Calculations on In3Al2P3Sb2 (No. 160) (+0.75% shear deformation between [11-20] and [0001]) with r2SCAN yield a lowest zone-center optical phonon frequency (negative if imaginary) of 30.58 cm-1.
With PET-OMat-S (machine-learned potential), we obtain for Lu2Ir3Ga (No. 166) a lowest zone-center optical phonon frequency (negative if imaginary) of 33.15 cm-1.